Computed values

* theta-TaN(0001) terminated by Ta, ordered monolayer of the carboxylic acid C5H10O2 (R-COOH → RCOO* + ½ H2, R = butyl): rev-vdW-DF2 (remark: not checked against measurements; the uncoated surface has a lower, rebuilt form; a small difference, which magnifies errors; at one density or more, a carboxylate has bent over, and binds through its carbon too) reaction energy per additional molecule as coverage goes from 3.84 to 4.48 nm⁻² (negative if favourable) -2.2 eV, reaction energy per additional molecule as coverage goes from 4.48 to 5.38 nm⁻² (negative if favourable) -1.4 eV
* c-boron nitride, H_i–Be_B, charge -1, spin 1/2, about C3v symmetry, nucleus: B with 4 N at 1.54 to 1.59 Å and 1 H at 1.62 Å, 1.62 Å from the atom with the most spin, mean of 3 alike: hybrid DFT (HSE06) (remark: this charge is never the stable one) e²qQ/h for ¹¹B -0.48 MHz, asymmetry parameter η 0.36, site spin magnetisation (Voronoi-cell integration) 0.005 electrons, PAW-sphere p spin population of the atom -0.005 electrons
* rock-salt GaN co-doped with 33.3 at.% Ca and 16.7 at.% Nb (cation basis), 0 GPa, Ga24Ca16Nb8N48 quasirandom supercell, single configuration: HSE06 on r²SCAN+rVV10 geometries (remark: not checked against measurements) VBO vs. wurtzite phase, anion-site alignment -0.52 eV, CBM offset from the wurtzite phase with alignment at the anions -0.16 eV
* amorphous InGaZnO_x (In/Ga/Zn molar ratio 1/3/2), O atom (bonded to 2 Ga and 1 Zn; 3.87 Å from the defect) at an O vacancy (charge 0; the missing O was bonded to 2 Ga and 1 Zn; nearest metals Ga at 1.5 Å, Ga at 1.6 Å, Zn at 1.9 Å, Ga at 3.5 Å and Zn at 3.5 Å): LAK on r²SCAN geometries (remark: such values missed their lab check; a learned potential made the glass) nuclear quadrupole coupling constant C_Q of ¹⁷O 5.38 MHz
* monoclinic HfO2 (space group P21/c), Ta on Hf's site next to Y on Hf's site, charge +1, spin 1/2, about C1 symmetry, nucleus: O with 3 Hf at 2.03 to 2.15 Å, 2.76 Å from the atom with the most spin: DD-PBE0 on HSE06 geometries a_iso(¹⁷O) -9.15 MHz, axial component of the ¹⁷O hyperfine tensor, (A∥ − A_iso)/2 -10.3 MHz, eQV_zz/h at the ¹⁷O nucleus -1.31 MHz, site spin magnetisation (Voronoi-cell integration) 0.059 electrons
* reaction Al(CH3)3(g) + 1/4 [CuCl]4(g) → Cu(s) + Al(CH3)2Cl(g) + CH3(g): CCSD(T) with measured sublimation enthalpies heat of reaction at 298 K (ΔH) 0.69 eV
* theta-Al2O3 (space group C2/m), N on O's site next to Si on Al's site, charge +1, spin 1/2, on the Al site with 4 O at a mean 1.77 Å and the O site with 3 Al at a mean 1.79 Å, about C1 symmetry, nucleus: O with 1 Si at 1.64 Å and 2 Al at 1.97 to 1.98 Å, 2.69 Å from the atom with the most spin: DD-PBE0 on HSE06 geometries a_iso(¹⁷O) -3.52 MHz, axial component of the ¹⁷O hyperfine tensor, (A∥ − A_iso)/2 -3.81 MHz, site spin magnetisation (Voronoi-cell integration) 0.019 electrons
* fluorinated (111) facet of bixbyite In2O3 carrying 3.4 F per square nanometre, ligand transfer F* + Sn(acac)2 → acac* + SnF(acac), which hands acac to a top In atom (originally bonded to 3 O and 3 F), 1.78 nm² slab cell: RPBE//r²SCAN+rVV10 (remark: not checked against measurements; the reagent may bind far more strongly at the surface's O) E_ads of the reactant prior to reaction (more negative = stronger binding) 0.69 eV